First-principles data

formula & symmetry & case & method & remark & result \\
\hline
cubic AlGa$_7$As$_8$ & F$\bar{4}$3m & interstitial Mn (Mn$_\text{i}$), an ordered alloy & DD-RSH-CAM & - & shortest Mn–As bond length, q = +2 2.54 Å; shortest Mn–As bond length, q = +1 2.51 Å \\
luzonite AlGa$_3$As$_4$ & P$\bar{4}$3m & Mn on the Ga site (Mn$_\text{Ga}$), an ordered alloy & DD-RSH-CAM & this charge state isn't settled & shortest Mn–As bond length, q = -1 2.54 Å; distance of the Mn atom from the lattice site, charge -1 0.00 Å \\